DFT results

selenium monosulfide (space group P1), (001) surface, a half-occupied layer of Se termination above Se, S and Se, from the bulk band edges; r2SCAN+rVV10; electron affinity (EA): 3.75 eV
Ba3F8 (space group Cm), (010) surface, a half-occupied layer of BaF2 termination above F, from the bulk band edges; DFT (r2SCAN); electron affinity (EA): 5.71 eV
FeVMoO7 (space group P-1), (010) surface, O termination above FeO4, from the bulk band edges; hybrid DFT (HSE06); electron affinity (EA): 4.91 eV
BaSnS2 (space group P21/c), (010) surface, BaS termination above Sn, from the bulk band edges; hybrid DFT (HSE06); electron affinity (EA): 1.70 eV
ruarsite (RuAsS) (space group P21/c), (010) surface, AsS termination above 2 Ru, from the bulk band edges; hybrid DFT (HSE06); electron affinity (EA): 4.19 eV
NiMnSe2 (space group P-3m1), (10-12) surface, ending in Se over NiMn, from the bulk band edges; DFT (r2SCAN); electron affinity (EA): 4.63 eV
HfGe2O6 (space group C2/c), (100) surface, O termination above Hf, from the bulk band edges; hybrid DFT (HSE06); electron affinity (EA): 3.16 eV
α-NaFeO2-type SrHfN2, (21-34) surface, SrHfN2 termination above SrHfN2, from the bulk band edges; DFT (r2SCAN); electron affinity (EA): 2.28 eV
CsKMo3O10 (space group P-1), (010) surface, ending in K over O, from the bulk band edges; hybrid DFT (HSE06); electron affinity (EA): 2.41 eV
lanthanum metaborate (space group C2/c), (110) surface, O termination above O and B, from the bulk band edges; hybrid DFT (HSE06); electron affinity (EA): 1.13 eV
Nd2Ta2O7Cl2 (space group C2/m), (40-1) surface, Cl termination above O, from the bulk band edges; hybrid DFT (HSE06) (remark: 4f levels left out); electron affinity (EA): 3.40 eV
hexagonal Na3P (space group P63/mmc), (0001) surface, ending in Na over NaP, from the bulk band edges; hybrid DFT (HSE06); electron affinity (EA): 1.84 eV